DFT results

orthorhombic Tl₂P₂S₆ in #71 by r2SCAN with independent particles and optB86b-vdW's gap, where absorption reaches 1 per μm -> photon energy at which the absorption coefficient reaches 1 μm⁻¹ 1.82 eV
tetragonal AgHfF₅ in #82, gap: HSE06, wavelength: 589, thickness: 500 by PBEsol with independent particles and HSE06's gap, where absorption reaches 1 per μm (remark: by direct transitions alone, 0.57 eV above the indirect gap) -> photon energy at which the absorption coefficient reaches 1 μm⁻¹ 5.56 eV
rhombohedral CsICl₂ in #166 by r2SCAN+rVV10 with independent particles and HSE06's gap, where absorption reaches 1 per μm (remark: by direct transitions alone, 0.33 eV above the indirect gap) -> photon energy at which the absorption coefficient reaches 1 μm⁻¹ 3.60 eV
monoclinic HfTi₂S₆ in #12 by an independent-particle absorption spectrum (r2SCAN+D4, shifted to HSE06's gap) (remark: by direct transitions alone, 0.31 eV above the indirect gap) -> photon energy at which the absorption coefficient reaches 1 μm⁻¹ 1.33 eV
monoclinic KB₂PO₆ in #9, gap: HSE06, wavelength: 250, thickness: 500 by r2SCAN+rVV10 with independent particles and HSE06's gap, where absorption reaches 1 per μm (remark: 0.64 eV above the gap) -> photon energy at which the absorption coefficient reaches 1 μm⁻¹ 8.16 eV
calcite-type AlBO₃ in #167 by an independent-particle absorption spectrum (r2SCAN, shifted to HSE06's gap) (remark: by direct transitions alone, 0.59 eV above the indirect gap) -> photon energy at which the absorption coefficient reaches 1 μm⁻¹ 8.54 eV
Janus SnSeS in #156 by r2SCAN+rVV10 with independent particles and r2SCAN+rVV10's gap, where absorption reaches 1 per μm (remark: by direct transitions alone, 0.56 eV above the indirect gap) -> photon energy at which the absorption coefficient reaches 1 μm⁻¹ 1.76 eV
NaLi2LaAs2 in P-3m1 by r2SCAN with independent particles and G0W0's gap, where absorption reaches 1 per μm (remark: by direct transitions alone, 0.71 eV above the indirect gap) -> photon energy at which the absorption coefficient reaches 1 μm⁻¹ 1.82 eV
rhombohedral ordered GeTe₀.₅Se₀.₅ in #160 by r2SCAN with independent particles and G0W0's gap, where absorption reaches 1 per μm (remark: by direct transitions alone, 0.54 eV above the indirect gap) -> photon energy at which the absorption coefficient reaches 1 μm⁻¹ 1.09 eV
trigonal Hg₃SiS₂F₆ in #164 by r2SCAN+rVV10 with independent particles and HSE06's gap, where absorption reaches 1 per μm (remark: by direct transitions alone, 0.42 eV above the indirect gap) -> photon energy at which the absorption coefficient reaches 1 μm⁻¹ 4.89 eV
monoclinic Cd₂Cl₅(CN) in #8 by r2SCAN+rVV10 with independent particles and HSE06's gap, where absorption reaches 1 per μm (remark: by direct transitions alone, 0.53 eV above the indirect gap) -> photon energy at which the absorption coefficient reaches 1 μm⁻¹ 4.21 eV
trigonal Rb₂OTe in #157 by r2SCAN with independent particles and HSE06's gap, where absorption reaches 1 per μm -> photon energy at which the absorption coefficient reaches 1 μm⁻¹ 3.24 eV